First-principles data

- Fr2ScInBr6 (Fm-3m), Pb substituting for In, 1 in 4: TM total magnetic moment per cell 1.006 μB, largest on-site spin moment 0.178 μB
- La2FeAlO6 (I4/m), (100) facet, t_film = 8.1 Å: GGA-PBEsol (remark: not the ground state) ionization potential (IP) 4.71 eV
- CaMg2Rh (Pnma), (010) facet, t_film = 11.7 Å: r2SCAN+SOC calculated E_gap 0.00 eV
- BiIn3S6 (P21/m), (010) facet, t_film = 3.9 Å: DFT-LDA electron affinity 4.43 eV
- Sc4Ir2Pt (R-3m), neutral Sc monovacancy (11-fold site), 28-atom supercell, referenced to the pure elements: GGA-PBEsol formation energy E_f 3.12 eV
- Cs2ThI6 (Fm-3m), (111) facet, t_film = 13.7 Å: HSE E_surf 0.03 J/m²
- La2Rh2Au (P4/mbm), neutral La-on-Au antisite, 30-atom cell, from the pure elements: PET-OMAD-S (machine-learned potential) formation energy E_f -0.20 eV
- CaMnRuGe2 (I-4m2), (100) facet, t_film = 8.0 Å: r²SCAN E_vac − E_F 4.01 eV
- Sb3GaSe6 (Cmc21), I-on-Se substitution (site 1 of 4), on 1 of 24 sublattice sites: rVV10 calculated largest E_g near the Fermi energy 0.349 eV, calculated energy of the lowest unoccupied state relative to the highest occupied state 0.000 eV
- RuCo4Ni3 (Pmm2), (110) facet, t_film = 10.1 Å: GGA-PBEsol electronic density of states near the Fermi level (within about 0.2 eV) 1.359 states/eV per atom, spin polarization near E_F -40.56 %, largest on-site spin moment 1.823 μB
- YRh3P (I4mm), neutral P self-interstitial, simulation box of 25 atoms: GGA-PBEsol electronic density of states near the Fermi level (within about 0.4 eV) 0.508 states/eV per atom
- ordered Ge1.5Si1.5N4 (Cc): GGA-PBEsol B_0 199 GPa